According to r²SCAN+rVV10, the reaction [C2H3O2]* + Ru(dmbd)(CO)3 → [C2H3O2]Ru(dmbd)(CO)2* + CO (Ru(dmbd)(CO)3 = tricarbonyl(2,3-dimethylbutadiene)ruthenium) at a full inhibitor layer of acetic acid (bound by AcOH → C2H3O2* + ½ H2; 7.6 per nm²), less one molecule per cell, on clean Ru(0001) surface (simulation cell cross-section 1.57 nm²) (remark: not checked against measurements) has an E(separated products) − E(separated reactants) of 1.43 eV.